Q: What does HSE06 ΔSCF on r²SCAN+rVV10 geometries give for a C atom (in C5H13O2Si; bonded to 3 H and C) of the adsorbed product of the step O-H* + Si(nPr)(OMe)3 → O-Si(nPr)(OMe)2* + MeOH on a-SiO2 (4.1 OH/nm²) (areal coverage of 0.69 per square nanometer) (remark: not checked against measurements; one small patch, and a learned potential made the glass; the surface is metastable, as it has a lower form; the product may have lower forms)?
A: The core-level C 1s binding-energy shift (relative to C bonded to 3 H and C in gaseous Si(nPr)(OMe)3) is 0.28 eV.